DFT results

Calculations on monoclinic sodium iron oxide NaFeO3 (C2/m) with hybrid DFT (HSE06) yield a theoretical VBM–CBM gap of 2.66 eV. With hybrid DFT (HSE06), we obtain for rhombohedral SrLaAlTiO6 (R3) a theoretical VBM–CBM gap of 4.62 eV. In experiments on BaZrS3 (perovskite, Pnma), the band gap is 1.73 eV (direct, UV-Vis and photoluminescence). With G0W0 with spin-orbit coupling, we obtain for orthorhombic barium zirconium sulfide (Cmcm) a theoretical VBM–CBM gap of 1.72 eV. Calculations on monoclinic gallium silicide GaSi2 (C2/c) with DFT (r2SCAN) yield a theoretical VBM–CBM gap of 0.00 eV. Calculations on orthorhombic scandium gallium titanium oxide Sc2GaTiO6 (Ibca) with r²SCAN+U yield a theoretical VBM–CBM gap of 1.30 eV. Calculations on monoclinic zirconium titanium oxide ZrTi2O5 (C2/m) with r²SCAN+U yield a theoretical VBM–CBM gap of 1.40 eV. Calculations on monoclinic Cd4MnFe4Al6S20 (C2) with hybrid DFT (HSE06) yield a theoretical VBM–CBM gap of 2.07 eV. With DFT (r2SCAN), we obtain for orthorhombic manganese gallium oxide MnGaO3 (Pnma) a theoretical VBM–CBM gap of 1.16 eV.